Computed values

When Ca₈PtIn₂ [P-1] is calculated with SOGGA, the density of states within about 0.4 eV of the Fermi level is 0.758 states/eV per atom.
When Sn_V in A15-type V₃Ge (1 in 24) is calculated with DFT (r2SCAN), the density of states within about 0.4 eV of the Fermi level is 0.892 states/eV per atom.
When Pd₂InGa [P4/mmm] is calculated with DFT (r2SCAN), the density of states within about 0.4 eV of the Fermi level is 0.318 states/eV per atom.
We ran r2SCAN+SOC on a neutral C-on-N antisite in Ti4NbC3N2 [R-3m] (40-atom cell) and found that its density of states within about 0.4 eV of the Fermi level is 0.287 states/eV per atom.
We ran HISS on Cd substituting for Ti in Ti2Pd3 [C2/m] (1 in 12) and found that its density of states within about 0.4 eV of the Fermi level is 0.444 states/eV per atom.
When Pd2Au3In [Fddd] is calculated with DFT (r2SCAN), the density of states within about 0.4 eV of the Fermi level is 0.319 states/eV per atom.
When Zr₃TiSeTe₇ [P3m1] is calculated with r2SCAN+SOC, the density of states within about 0.4 eV of the Fermi level is 0.385 states/eV per atom.
We ran TM on Ti₄WAl₂C₃ [R3m] and found that its density of states within about 0.4 eV of the Fermi level is 0.344 states/eV per atom.